β-Ga2O3 (C2/m) with substitutional Lu_Ga at a concentration of 1.6×10²¹ cm⁻³ (4.17% of Ga sites), ordered neutral dopants, site CN = 6 (O neighbors), undoped-host lattice (r2SCAN), site sym. m, w/o SOC
functional: TASK on r2SCAN geometries
remark: the same calculation in HSE06 missed its lab check
computed energy gap change due to doping, between the band edges of host character: 0.157 eV

Si-substituted GaP (F-43m, 3.12% Si occupancy on the P site, 7.7×10²⁰ cm⁻³), regularly spaced neutral dopants, constrained to the pristine r2SCAN cell, no SO coupling
functional: r²SCAN
remark: the same calculation in HSE06 missed its lab check
computed energy gap change due to doping, between the band edges of host character: -0.120 eV

Sc-substituted InSb (F-43m, 3.12% Sc occupancy on the In site, 4.5×10²⁰ cm⁻³), without spin-orbit coupling, r2SCAN+rVV10 cell size and shape kept as before doping, periodically spaced neutral dopants
functional: TASK on r2SCAN geometries
remark: the same calculation in HSE06 missed its lab check
computed energy gap change due to doping, between the band edges of host character: 0.180 eV

2H-CdSe (P6₃mc) doped with Al at 6.25% of the Cd sites (1.1×10²¹ Al per cm³), without spin-orbit coupling, r2SCAN+rVV10 cell size and shape kept as before doping, periodically spaced neutral dopants
functional: TASK on r2SCAN geometries
remark: the same calculation in HSE06 missed its lab check
computed energy gap change due to doping, between the band edges of host character: -0.120 eV

2H-WS2 (P63/mmc) doped on the S site to F/(F + S) = 6.25% (2.3×10²¹ cm⁻³), 3D bulk layered phase, charge-neutral ordered dopants, undoped r2SCAN+rVV10 cell, dopant site with only a mirror plane (m), no spin-orbit
functional: HSE06 on r2SCAN+rVV10 geometries
remark: not checked against measurements; another form is close in energy, and other methods may prefer it; other states lie between the host-like edges
computed energy gap change due to doping, between the band edges of host character: 0.038 eV
computed energy gap between the highest occupied and lowest unoccupied bands of the doped cell on the k-point mesh: 1.112 eV

BAs (space group F-43m) doped with Sn to 2.3×10²¹ cm⁻³ (6.25% substitution of B), regularly spaced neutral dopants, constrained to the pristine r2SCAN cell, no SO coupling
functional: LAK on r2SCAN geometries
remark: the same calculation in HSE06 missed its lab check
computed energy gap change due to doping, between the band edges of host character: -0.253 eV

S-substituted BP (F-43m, 1.56% S occupancy on the P site, 6.7×10²⁰ cm⁻³), regularly spaced neutral dopants, constrained to the pristine r2SCAN cell, no SO coupling
functional: HSE06 on r2SCAN geometries
remark: this method missed its lab check
computed energy gap change due to doping, between the band edges of host character: -0.034 eV

Mo-substituted 2H-WSe2 (P63/mmc, 4.17% of W replaced, N_Mo = 6.7×10²⁰ cm⁻³), bulk layered compound, periodic impurities in the neutral charge state, lattice vectors from r2SCAN+rVV10 before doping, SOC off
functional: r2SCAN on r2SCAN+rVV10 geometries
remark: the same calculation in HSE06 missed its lab check
computed energy gap change due to doping, between the band edges of host character: -0.006 eV